Relaxed structures from a DFT study of a Si dangling bond (backed by two Si and one O) near the interface of SiO2 on Si0.75Ge0.25(001) strained to Si

They can include metastable forms and reference structures, such as a clean host or a free molecule. Learned potentials proposed many of the starting structures, and made any amorphous part.

A reaction's end (Ge20H6O69Si113, charge -1, net moment 1 μB), relaxed in r2SCAN:
208
Lattice="10.8886 0 0 0 10.8886 0 0.5327 0.1803 30.2467" pbc="T T T"
O 2.846 8.15 0.121
O 8.355 2.692 0.276
Si 1.433 1.432 0.39
Si 4.122 9.078 0.516
Si 1.664 7.08 0.622
Si 4.4 4.137 0.651
Si 7.268 1.561 0.791
Si 7.549 7.33 0.776
Si 9.172 9.108 0.753
Si 9.506 3.729 0.877
H 3.564 10.201 1.43
Si 2.822 5.414 1.879
Si 8.386 5.484 1.996
Si 5.676 8.108 1.97
Si 0.116 8.221 1.977
Si 0.194 2.538 2.117
Si 5.684 2.786 2.055
Si 8.321 10.847 2.107
Si 2.487 0.4 2.184
Si 1.503 4.069 3.332
Si 4.209 6.776 3.282
Si 4.201 1.484 3.38
Si 7.012 4.155 3.408
Si 9.716 6.825 3.391
Si 1.461 9.553 3.392
Si 6.865 9.567 3.407
Si 9.666 1.309 3.487
Si 2.891 8.185 4.664
Si 8.301 8.2 4.707
Ge 5.494 0.028 4.779
Si 2.879 2.821 4.765
Si 8.334 2.758 4.758
Ge 0.145 5.418 4.767
Ge 5.544 5.448 4.762
Ge 0.103 10.835 4.868
Ge 1.549 6.842 6.139
Ge 1.523 1.411 6.165
Ge 6.941 1.42 6.161
Si 4.2 4.11 6.204
Si 9.662 4.063 6.181
Ge 6.957 6.856 6.156
Si 4.159 9.511 6.154
Si 9.597 9.482 6.208
Si 8.307 5.429 7.521
Si 5.542 8.204 7.533
Si 11.001 8.158 7.529
Si 2.845 10.88 7.537
Si 8.282 10.893 7.549
Si 11.008 2.736 7.563
Si 5.556 2.76 7.552
Si 2.871 5.465 7.568
Si 4.186 1.389 8.872
Si 9.63 1.38 8.915
Si 1.514 4.072 8.9
Si 6.956 4.085 8.9
Si 9.649 6.797 8.881
Si 4.203 6.852 8.922
Si 1.477 9.517 8.885
Si 6.915 9.539 8.901
Si 8.292 8.163 10.217
Si 2.878 2.74 10.271
Si 8.297 2.751 10.292
Ge 5.566 5.436 10.287
Ge 10.996 5.404 10.272
Si 2.845 8.212 10.278
Ge 5.516 10.911 10.272
Ge 10.984 10.859 10.29
Si 9.587 9.471 11.647
Ge 1.525 1.372 11.678
Ge 6.888 1.421 11.705
Si 4.211 4.067 11.695
Si 9.649 4.065 11.708
Ge 1.51 6.796 11.674
Ge 6.971 6.833 11.696
Si 4.154 9.574 11.689
Si 11.027 2.719 13.045
Si 10.925 8.104 13.004
Si 5.543 8.236 12.993
Si 8.216 10.819 12.983
Si 2.903 5.428 13.066
Si 8.326 5.429 13.095
Si 2.846 10.905 13.135
Si 5.523 2.782 13.16
Si 9.595 1.286 14.248
Si 1.407 9.429 14.312
Si 1.545 4.055 14.404
Si 4.255 6.886 14.368
Si 6.868 9.526 14.424
Si 6.967 4.132 14.5
Si 9.636 6.801 14.495
Si 4.171 1.422 14.557
Si 10.883 10.748 15.58
Si 8.361 2.647 15.699
Si 2.791 8.156 15.698
Ge 11.078 5.409 15.814
Ge 5.756 5.737 15.838
Si 8.261 8.22 15.798
Si 3.015 2.975 15.938
Ge 5.565 10.916 15.901
O 1.063 0.881 16.298
Si 10.064 3.614 16.978
Si 7.285 1.159 17.149
Si 4.194 4.604 17.078
Si 1.801 6.572 17.119
Si 3.944 9.608 17.092
Si 9.404 9.757 17.09
Si 0.801 2.006 17.433
O 2.309 2.623 17.444
Ge 6.927 7.179 17.492
O 3.015 5.606 17.655
O 8.355 10.903 17.656
H 3.02 10.528 17.814
H 9.641 3.974 18.345
O 5.001 3.978 18.352
O 1.093 7.215 18.442
O 9.979 8.97 18.419
O 6.789 2.008 18.458
Si 5.332 8.563 18.603
O 11.203 1.212 18.761
Si 6.306 3.41 19.105
O 7.534 4.477 19.153
O 9.578 6.419 19.194
Si 10.618 7.675 19.165
Si 7.994 6.033 19.373
O 5.927 9.857 19.454
O 4.755 7.536 19.762
Si 10.909 1.244 20.341
O 5.831 3.124 20.61
O 9.316 1.183 20.694
O 11.024 8.143 20.662
O 0.648 2.614 20.895
Si 5.628 10.419 20.946
O 4.635 0.801 21.01
O 7.732 6.336 20.966
O 0.688 10.787 20.97
O 3.239 2.975 21.235
Si 4.557 7.681 21.366
Si 4.7 2.356 21.461
O 1.582 4.98 21.612
Si 10.919 9.448 21.609
O 7.025 10.908 21.571
O 3.03 7.282 21.717
Si 8.582 0.271 21.827
Si 1.764 3.36 21.784
O 4.92 9.212 21.777
O 9.34 9.729 21.869
O 5.512 6.69 22.205
Si 7.008 6.122 22.405
Si 2.32 6.083 22.537
O 6.974 4.562 22.865
O 5.19 2.54 22.997
O 0.777 9.174 23.007
O 8.733 1.008 23.249
O 1.5 2.851 23.292
O 3.462 5.26 23.336
O 1.319 6.694 23.641
O 7.706 6.972 23.596
Si 6.187 3.513 23.829
H 1.946 3.269 24.038
Si 0.659 8.067 24.175
O 10.014 7.76 24.486
Si 8.089 1.227 24.708
O 7.189 2.573 24.675
O 5.324 4.377 24.892
Si 3.906 5.14 24.877
Si 8.579 7.225 24.935
O 7.196 10.804 25.103
O 2.725 4.241 25.538
O 4.046 6.602 25.54
O 1.378 8.605 25.496
O 9.32 1.46 25.725
O 8.722 5.823 25.745
O 7.952 8.376 25.897
O 5.441 8.855 25.96
Si 6.892 9.58 26.134
H 2.821 10.603 26.069
O 0.749 2.713 26.384
Si 4.542 7.679 26.648
Si 2.137 9.444 26.653
Si 2.025 3.59 26.848
Si 10.147 2.248 26.865
O 9.341 3.619 27.208
Si 8.969 5.202 27.226
O 3.247 8.417 27.284
O 3.12 2.635 27.542
O 6.965 10.247 27.613
O 5.296 4.154 27.659
O 1.064 9.961 27.744
O 1.627 4.806 27.821
O 5.394 6.843 27.753
O 10.187 6.043 27.913
O 5.343 1.452 28.02
O 10.328 1.188 28.077
O 7.598 5.381 28.053
Si 4.544 2.838 28.274
Si 6.016 5.454 28.335
Si 6.182 0.249 28.717
Si 0.572 5.541 28.8
Si 11.022 10.781 28.793
O 9.921 9.758 29.412
O 1.375 6.739 29.531
O 5.169 10.117 29.485
H 7.741 7.297 29.596
O 7.224 0.944 29.721
O 4.371 3.181 29.842
O 10.883 4.468 29.839
O 5.755 5.395 29.938
O 0.983 0.369 30.066

A reaction's end (Ge20H6O69Si113, charge -1, net moment 1 μB), relaxed in r2SCAN:
208
Lattice="10.8886 0 0 0 10.8886 0 0.5327 0.1803 30.2467" pbc="T T T"
O 2.821 8.22 0.17
O 8.341 2.706 0.25
Si 1.472 1.373 0.365
Si 4.4 4.147 0.648
Si 1.671 7.123 0.623
Si 9.148 9.125 0.744
Si 3.901 9.378 0.683
Si 7.251 1.562 0.794
Si 9.25 3.953 0.757
Si 7.408 7.469 0.763
H 10.138 3.41 1.887
Si 2.842 5.439 1.872
Si 2.749 0.12 1.966
Si 8.218 5.62 1.984
Si 0.094 8.219 1.971
Si 5.56 8.267 1.971
Si 5.668 2.772 2.052
Si 8.329 10.862 2.108
Si 0.466 2.29 2.253
Si 4.217 1.389 3.326
Si 1.593 4.043 3.346
Si 4.228 6.798 3.28
Si 1.495 9.556 3.346
Si 6.996 4.144 3.398
Si 9.716 6.804 3.366
Si 6.891 9.56 3.426
Si 9.681 1.275 3.513
Si 2.945 2.754 4.749
Si 8.357 2.766 4.744
Ge 0.153 5.375 4.731
Si 2.883 8.17 4.656
Si 8.323 8.18 4.706
Ge 5.547 5.448 4.757
Ge 5.528 10.909 4.789
Ge 0.148 10.795 4.861
Ge 1.551 6.814 6.117
Si 4.17 9.495 6.141
Ge 1.549 1.391 6.158
Ge 6.968 1.418 6.156
Si 4.229 4.078 6.193
Si 9.679 4.052 6.179
Ge 6.972 6.842 6.153
Si 9.624 9.46 6.202
Si 2.88 5.435 7.544
Si 8.324 5.418 7.519
Si 0.133 8.131 7.525
Si 5.553 8.189 7.524
Si 2.867 10.861 7.534
Si 8.306 10.877 7.536
Si 0.141 2.716 7.551
Si 5.587 2.75 7.554
Si 4.206 1.377 8.865
Si 9.649 1.363 8.907
Si 1.527 4.056 8.892
Si 6.978 4.075 8.903
Si 4.212 6.828 8.905
Si 9.663 6.784 8.881
Si 1.496 9.497 8.879
Si 6.929 9.527 8.889
Si 8.303 8.153 10.211
Si 2.894 2.725 10.263
Si 8.318 2.735 10.288
Ge 5.578 5.424 10.28
Ge 11.011 5.389 10.268
Si 2.861 8.19 10.27
Ge 11.001 10.841 10.282
Ge 5.533 10.898 10.266
Si 9.601 9.459 11.641
Ge 1.54 1.357 11.671
Ge 6.903 1.407 11.7
Si 4.225 4.054 11.689
Si 9.665 4.051 11.705
Ge 1.524 6.781 11.671
Ge 6.981 6.822 11.69
Si 4.17 9.558 11.68
Si 11.044 2.703 13.041
Si 10.937 8.091 12.999
Si 5.556 8.223 12.991
Si 8.23 10.805 12.98
Si 2.918 5.413 13.063
Si 8.338 5.416 13.088
Si 2.862 10.889 13.129
Si 5.537 2.769 13.155
Si 9.609 1.274 14.244
Si 1.42 9.417 14.307
Si 1.559 4.042 14.402
Si 4.268 6.874 14.366
Si 6.88 9.514 14.422
Si 6.978 4.121 14.495
Si 9.647 6.789 14.49
Si 4.184 1.409 14.553
Si 10.895 10.735 15.577
Si 8.374 2.636 15.693
Si 2.802 8.144 15.696
Ge 11.091 5.398 15.806
Ge 5.767 5.724 15.837
Si 8.27 8.205 15.797
Si 3.025 2.96 15.939
Ge 5.578 10.905 15.899
O 1.071 0.866 16.303
Si 10.075 3.606 16.971
Si 7.298 1.15 17.146
Si 4.206 4.59 17.078
Si 1.812 6.56 17.117
Si 3.954 9.598 17.089
Si 9.414 9.744 17.086
Si 0.807 1.996 17.432
O 2.316 2.609 17.444
Ge 6.935 7.168 17.496
O 3.026 5.592 17.653
O 8.367 10.893 17.652
H 3.028 10.52 17.805
H 9.649 3.969 18.336
O 5.016 3.97 18.353
O 1.101 7.199 18.44
O 9.992 8.959 18.414
O 6.806 2.002 18.454
Si 5.34 8.556 18.604
O 11.193 1.21 18.76
Si 6.322 3.402 19.105
O 7.549 4.47 19.156
O 9.586 6.413 19.205
Si 10.629 7.667 19.165
Si 8.002 6.027 19.382
O 5.936 9.851 19.451
O 4.764 7.531 19.767
Si 10.913 1.247 20.344
O 5.85 3.115 20.611
O 9.325 1.196 20.719
O 11.038 8.143 20.659
O 0.666 2.616 20.884
Si 5.633 10.42 20.941
O 4.638 0.8 20.998
O 7.735 6.327 20.975
O 0.692 10.789 20.967
O 3.254 2.985 21.225
Si 4.562 7.684 21.371
Si 4.71 2.353 21.455
O 1.592 4.983 21.602
Si 10.923 9.449 21.603
O 7.028 10.913 21.566
O 3.033 7.289 21.721
Si 8.584 0.269 21.836
Si 1.778 3.365 21.775
O 4.925 9.216 21.775
O 9.341 9.726 21.854
O 5.517 6.697 22.215
Si 7.011 6.124 22.416
Si 2.316 6.09 22.534
O 6.967 4.567 22.881
O 5.194 2.533 22.993
O 0.773 9.181 23.006
O 8.723 0.977 23.274
O 1.516 2.852 23.282
O 3.455 5.272 23.342
O 1.296 6.696 23.623
O 7.713 6.975 23.606
Si 6.18 3.508 23.835
H 1.943 3.28 24.031
Si 0.658 8.074 24.173
O 10.012 7.788 24.509
Si 8.08 1.222 24.73
O 7.186 2.571 24.679
O 5.302 4.359 24.897
Si 3.896 5.143 24.883
Si 8.578 7.241 24.949
O 7.186 10.812 25.156
O 2.699 4.262 25.541
O 1.404 8.599 25.483
O 4.046 6.597 25.554
O 9.315 1.469 25.738
O 8.737 5.834 25.754
O 7.938 8.378 25.918
O 5.427 8.85 25.956
H 2.834 10.598 26.083
Si 6.87 9.576 26.171
O 0.755 2.701 26.383
Si 4.54 7.676 26.662
Si 2.143 9.438 26.655
Si 2.028 3.58 26.848
Si 10.153 2.247 26.874
O 9.364 3.629 27.225
Si 8.984 5.21 27.23
O 3.242 8.407 27.299
O 3.145 2.636 27.517
O 5.312 4.171 27.658
O 1.046 9.952 27.723
O 6.904 10.209 27.664
O 5.411 6.848 27.756
O 1.623 4.767 27.856
O 10.203 6.047 27.927
O 5.377 1.483 28.021
O 10.334 1.191 28.088
O 7.621 5.389 28.071
Si 4.558 2.854 28.267
Si 6.034 5.465 28.343
Si 6.147 0.254 28.759
Si 0.593 5.559 28.809
Si 11.018 10.768 28.786
O 9.907 9.754 29.399
O 1.409 6.751 29.519
H 7.668 7.364 29.581
O 5.098 10.222 29.572
O 7.243 0.939 29.723
O 4.354 3.208 29.83
O 10.889 4.512 29.892
O 5.788 5.388 29.946
O 0.984 0.331 30.064

A reaction's end (Ge20H6O69Si113, charge -1, net moment 1 μB), relaxed in r2SCAN:
208
Lattice="10.8886 0 0 0 10.8886 0 0.5327 0.1803 30.2467" pbc="T T T"
O 2.866 8.09 0.084
Si 1.405 1.438 0.32
O 8.361 2.696 0.255
Si 1.67 7.067 0.593
Si 3.92 9.257 0.604
Si 4.409 4.151 0.652
Si 9.155 9.101 0.744
Si 7.291 1.555 0.78
Si 7.475 7.378 0.791
Si 9.496 3.747 0.858
Si 2.528 10.788 1.754
Si 2.826 5.415 1.877
Si 5.771 2.849 2.043
Si 8.375 5.519 1.974
Si 0.116 8.199 1.958
Si 5.589 8.216 1.956
Si 0.184 2.537 2.073
Si 8.339 10.849 2.106
H 3.751 0.704 2.421
Si 1.505 4.047 3.298
Si 4.223 6.785 3.271
Si 7.07 4.189 3.432
Si 9.733 6.81 3.383
Si 1.475 9.512 3.392
Si 6.891 9.554 3.404
Si 9.687 1.315 3.473
Si 4.463 1.621 3.547
Si 2.901 8.157 4.672
Si 8.326 8.19 4.702
Si 2.864 2.806 4.752
Si 8.368 2.752 4.765
Ge 0.169 5.399 4.755
Ge 5.559 5.458 4.754
Ge 0.128 10.829 4.837
Ge 5.586 10.882 4.849
Ge 1.563 6.822 6.145
Ge 1.54 1.381 6.164
Ge 7 1.43 6.206
Si 4.222 4.096 6.183
Si 9.691 4.056 6.185
Ge 6.977 6.852 6.156
Si 4.167 9.493 6.162
Si 9.629 9.477 6.193
Si 8.326 5.421 7.521
Si 11.018 8.148 7.525
Si 5.564 8.194 7.536
Si 2.866 10.866 7.545
Si 0.148 2.724 7.561
Si 5.569 2.756 7.555
Si 2.893 5.444 7.563
Si 8.33 10.872 7.565
Si 4.205 1.381 8.876
Si 9.664 1.37 8.925
Si 1.538 4.058 8.902
Si 6.973 4.08 8.902
Si 4.225 6.836 8.919
Si 9.665 6.791 8.88
Si 1.494 9.502 8.887
Si 6.937 9.53 8.903
Si 8.309 8.153 10.219
Si 2.897 2.728 10.276
Si 8.316 2.741 10.289
Ge 5.586 5.429 10.292
Ge 11.014 5.395 10.267
Si 2.864 8.196 10.276
Ge 11.009 10.846 10.298
Ge 5.537 10.902 10.272
Si 9.604 9.461 11.648
Ge 1.546 1.361 11.685
Ge 6.906 1.412 11.704
Si 4.23 4.058 11.697
Si 9.666 4.057 11.704
Ge 1.526 6.785 11.674
Ge 6.988 6.826 11.701
Si 4.172 9.562 11.686
Si 11.042 2.709 13.044
Si 10.939 8.092 13.003
Si 5.557 8.227 12.995
Si 8.232 10.809 12.984
Si 2.918 5.417 13.066
Si 8.343 5.418 13.095
Si 2.866 10.891 13.137
Si 5.541 2.772 13.16
Si 9.609 1.278 14.248
Si 1.419 9.419 14.31
Si 1.558 4.046 14.405
Si 4.268 6.877 14.368
Si 6.881 9.518 14.425
Si 6.981 4.123 14.501
Si 9.649 6.792 14.496
Si 4.188 1.413 14.557
Si 10.895 10.739 15.58
Si 8.374 2.638 15.7
Si 2.799 8.144 15.696
Ge 11.09 5.4 15.814
Ge 5.768 5.729 15.837
Si 8.271 8.209 15.8
Si 3.025 2.964 15.94
Ge 5.579 10.908 15.901
O 1.073 0.871 16.301
Si 10.076 3.607 16.979
Si 4.205 4.594 17.076
Si 1.81 6.563 17.123
Si 3.948 9.603 17.082
Si 9.415 9.747 17.09
Si 7.297 1.151 17.151
Si 0.811 1.996 17.436
O 2.319 2.612 17.445
Ge 6.932 7.173 17.496
O 3.026 5.596 17.654
O 8.367 10.894 17.656
H 3.023 10.523 17.801
O 5.014 3.97 18.348
H 9.65 3.97 18.343
O 1.101 7.201 18.447
O 9.993 8.961 18.416
O 6.803 2.002 18.458
Si 5.327 8.557 18.596
O 11.206 1.204 18.762
Si 6.317 3.403 19.105
O 7.544 4.471 19.154
O 9.583 6.415 19.2
Si 10.627 7.668 19.169
Si 7.998 6.029 19.378
O 5.913 9.857 19.442
O 4.74 7.534 19.753
Si 10.907 1.243 20.343
O 5.838 3.118 20.609
O 9.313 1.184 20.693
O 11.03 8.142 20.664
O 0.648 2.615 20.889
Si 5.613 10.421 20.934
O 4.623 0.805 21
O 7.727 6.335 20.968
O 0.683 10.788 20.975
O 3.238 2.991 21.213
Si 4.54 7.683 21.357
Si 4.693 2.36 21.452
O 7.014 10.905 21.549
O 1.569 4.982 21.615
Si 10.912 9.448 21.61
O 3.014 7.285 21.711
Si 8.569 0.266 21.816
Si 1.764 3.363 21.777
O 4.903 9.215 21.764
O 9.329 9.724 21.852
O 5.498 6.693 22.191
Si 6.993 6.127 22.404
Si 2.306 6.089 22.539
O 6.956 4.569 22.866
O 5.171 2.547 22.99
O 0.758 9.178 23.014
O 8.703 0.992 23.243
O 1.515 2.84 23.282
O 3.452 5.269 23.335
O 1.306 6.701 23.642
O 7.681 6.986 23.594
Si 6.168 3.517 23.828
H 1.954 3.261 24.03
Si 0.639 8.069 24.181
O 9.992 7.757 24.485
Si 8.07 1.227 24.704
O 7.17 2.572 24.666
O 5.305 4.377 24.894
Si 3.888 5.141 24.879
Si 8.554 7.233 24.936
O 7.181 10.813 25.132
O 2.704 4.234 25.525
O 4.022 6.599 25.549
O 1.349 8.608 25.507
O 9.319 1.479 25.689
O 8.69 5.824 25.736
O 7.934 8.382 25.903
O 5.421 8.854 25.952
H 2.791 10.607 26.07
Si 6.868 9.581 26.152
O 0.745 2.698 26.402
Si 4.524 7.682 26.651
Si 2.114 9.448 26.661
Si 2.022 3.584 26.846
Si 10.13 2.247 26.852
O 9.329 3.623 27.193
Si 8.955 5.205 27.214
O 3.228 8.422 27.283
O 3.133 2.65 27.537
O 6.921 10.224 27.642
O 5.292 4.166 27.67
O 5.389 6.849 27.747
O 1.623 4.808 27.807
O 1.048 9.966 27.758
O 10.182 6.048 27.883
O 10.264 1.165 28.048
O 5.354 1.464 28.015
O 7.596 5.391 28.061
Si 4.551 2.842 28.281
Si 6.013 5.468 28.337
Si 6.149 0.247 28.743
Si 0.561 5.545 28.775
Si 10.964 10.773 28.782
O 9.878 9.723 29.392
O 1.359 6.738 29.514
O 5.12 10.171 29.538
H 7.715 7.322 29.603
O 7.215 0.945 29.729
O 10.866 4.478 29.816
O 4.41 3.169 29.861
O 5.757 5.411 29.942
O 0.855 0.395 30.081

A reaction's end (Ge20H6O69Si113, charge -1, net moment 1 μB), relaxed in r2SCAN:
208
Lattice="10.8886 0 0 0 10.8886 0 0.5327 0.1803 30.2467" pbc="T T T"
O 8.094 2.805 0.114
O 2.8 8.188 0.144
Si 1.556 1.434 0.59
Si 4.405 4.097 0.623
Si 1.652 7.105 0.631
Si 3.914 9.316 0.636
Si 7.183 1.577 0.759
Si 9.319 3.717 0.751
Si 7.565 7.444 0.775
Si 9.278 9.206 0.834
Si 10.653 2.159 1.843
Si 2.875 5.451 1.833
Si 5.623 8.232 1.909
Si 8.353 5.512 1.972
Si 2.787 10.892 1.994
Si 8.312 0.029 2.121
Si 5.641 2.756 2.079
Si 0.138 8.198 2.053
H 0.714 3.367 2.565
Si 4.189 1.372 3.331
Si 4.25 6.82 3.266
Si 6.998 4.149 3.393
Si 9.706 6.796 3.403
Si 1.515 9.532 3.408
Si 6.862 9.576 3.408
Si 1.672 4.248 3.461
Si 9.579 1.291 3.638
Si 2.905 2.734 4.746
Ge 5.543 5.452 4.747
Si 2.901 8.16 4.697
Si 8.301 8.198 4.701
Si 8.286 2.798 4.828
Ge 0.13 5.437 4.827
Ge 5.504 10.912 4.803
Ge 0.136 10.805 4.87
Ge 1.512 1.4 6.183
Ge 6.92 1.416 6.205
Si 4.207 4.084 6.177
Si 9.659 4.062 6.228
Ge 1.563 6.845 6.185
Ge 6.954 6.853 6.154
Si 4.166 9.499 6.172
Si 9.608 9.468 6.208
Si 8.302 5.441 7.541
Si 5.546 8.19 7.546
Si 2.848 10.871 7.548
Si 11.007 2.722 7.587
Si 5.541 2.76 7.577
Si 2.876 5.425 7.569
Si 10.998 8.157 7.556
Si 8.29 10.878 7.553
Si 4.176 1.384 8.891
Si 9.627 1.363 8.93
Si 1.516 4.058 8.918
Si 6.953 4.085 8.913
Si 4.204 6.827 8.924
Si 9.646 6.797 8.904
Si 1.478 9.516 8.903
Si 6.92 9.528 8.909
Si 8.291 8.16 10.235
Si 2.872 2.727 10.292
Si 8.293 2.743 10.299
Ge 5.566 5.43 10.303
Ge 10.995 5.394 10.281
Si 2.846 8.194 10.279
Ge 5.516 10.902 10.276
Ge 10.984 10.85 10.308
Ge 1.52 1.362 11.697
Ge 6.884 1.413 11.711
Si 4.209 4.059 11.706
Si 9.647 4.054 11.715
Ge 1.509 6.787 11.681
Ge 6.97 6.827 11.709
Si 9.586 9.465 11.662
Si 4.154 9.561 11.69
Si 10.925 8.093 13.011
Si 5.54 8.228 13.001
Si 8.211 10.813 12.991
Si 11.022 2.71 13.058
Si 2.9 5.42 13.074
Si 8.324 5.418 13.101
Si 2.847 10.89 13.141
Si 5.521 2.771 13.168
Si 9.589 1.279 14.256
Si 1.408 9.416 14.318
Si 1.542 4.047 14.412
Si 4.253 6.878 14.375
Si 6.864 9.519 14.43
Si 6.964 4.122 14.505
Si 9.635 6.792 14.499
Si 4.169 1.411 14.564
Si 10.882 10.738 15.581
Si 8.357 2.64 15.706
Si 2.792 8.147 15.706
Ge 11.076 5.403 15.818
Ge 5.753 5.727 15.841
Si 8.259 8.212 15.798
Si 3.011 2.962 15.946
Ge 5.563 10.907 15.909
O 1.062 0.876 16.292
Si 10.062 3.61 16.98
Si 4.193 4.591 17.082
Si 1.802 6.561 17.122
Si 3.942 9.601 17.1
Si 9.403 9.748 17.091
Si 7.283 1.149 17.154
Si 0.793 1.998 17.429
O 2.302 2.611 17.451
Ge 6.926 7.17 17.489
O 3.014 5.593 17.659
O 8.354 10.893 17.658
H 3.015 10.519 17.82
H 9.645 3.964 18.35
O 5.001 3.965 18.354
O 1.094 7.205 18.442
O 9.978 8.957 18.416
O 6.79 1.996 18.463
Si 5.336 8.554 18.604
O 11.171 1.199 18.745
Si 6.308 3.4 19.106
O 7.535 4.468 19.145
O 9.577 6.405 19.184
Si 10.616 7.661 19.159
Si 7.992 6.024 19.367
O 5.938 9.844 19.453
O 4.763 7.524 19.762
Si 10.903 1.234 20.33
O 5.84 3.119 20.613
O 9.318 1.186 20.716
O 11.017 8.127 20.657
O 0.665 2.599 20.867
Si 5.636 10.408 20.945
O 0.686 10.774 20.942
O 4.645 0.79 21.002
O 7.728 6.332 20.957
O 3.251 2.956 21.237
Si 4.559 7.673 21.365
Si 4.713 2.342 21.461
O 1.602 4.967 21.555
Si 10.92 9.44 21.592
O 7.029 10.898 21.574
O 3.029 7.281 21.707
Si 8.584 0.262 21.841
Si 1.771 3.351 21.761
O 4.925 9.203 21.775
O 9.343 9.722 21.863
O 5.511 6.68 22.206
Si 7.013 6.121 22.401
Si 2.307 6.072 22.502
O 6.986 4.563 22.864
O 5.208 2.526 22.994
O 0.79 9.171 22.981
O 8.723 0.98 23.273
O 1.483 2.866 23.272
O 3.442 5.261 23.323
O 1.257 6.66 23.569
O 7.716 6.985 23.579
Si 6.195 3.512 23.825
H 1.919 3.287 24.021
Si 0.663 8.05 24.134
O 10.015 7.801 24.487
Si 8.089 1.229 24.732
O 7.198 2.581 24.68
O 5.316 4.378 24.87
Si 3.903 5.151 24.86
Si 8.583 7.246 24.923
O 7.189 10.824 25.163
O 1.456 8.542 25.426
O 2.722 4.27 25.539
O 4.053 6.609 25.522
O 9.331 1.472 25.732
O 8.735 5.84 25.723
O 7.946 8.381 25.895
O 5.433 8.847 25.938
H 2.866 10.571 25.988
Si 6.876 9.572 26.156
O 0.76 2.742 26.359
Si 4.541 7.676 26.642
Si 2.16 9.429 26.579
Si 2.038 3.604 26.845
Si 10.162 2.281 26.853
O 9.347 3.648 27.185
Si 8.978 5.228 27.206
O 3.245 8.417 27.275
O 3.14 2.645 27.525
O 5.329 4.16 27.619
O 1.011 9.963 27.578
O 5.389 6.839 27.747
O 6.91 10.172 27.664
O 5.386 1.452 27.947
O 1.638 4.793 27.852
O 10.204 6.061 27.892
O 7.615 5.421 28.042
O 10.363 1.251 28.085
Si 4.588 2.834 28.215
Si 6.031 5.458 28.321
Si 6.111 0.218 28.726
Si 11.246 10.915 28.718
Si 0.562 5.539 28.802
O 5.027 10.197 29.507
O 1.569 0.649 29.567
O 1.346 6.727 29.565
H 7.813 7.369 29.587
O 10.261 9.984 29.604
O 7.164 0.865 29.754
O 4.428 3.132 29.793
O 10.83 4.451 29.812
O 5.772 5.36 29.922
